DFT results

compound	case	functional	remark	Cl 2p3/2 binding energy (referenced to the vacuum level of the adsorbate-free surface, calibrated to one measured line) [eV]
bare m-HfO2(001) surface	Cl atom (bonded to Si, and to 2 Hf of the surface; one of 2 alike) of intact adsorbed SiCl4, surface coverage 0.95 nm⁻²	HSE06 ΔSCF on r2SCAN+rVV10 geometries	its lab check passed, but had no case like this; the surface is metastable, as it has a lower form; at best metastable, as a reacted form is lower	204.67